Simulation summary

the reaction MoCl5* + Si* → MoCl4* + SiCl* on Mo(110) | optB88-vdW//rev-vdW-DF2 (remark: this method puts whole depositions too far uphill) | reaction energy (each species adsorbed separately) -0.57 eV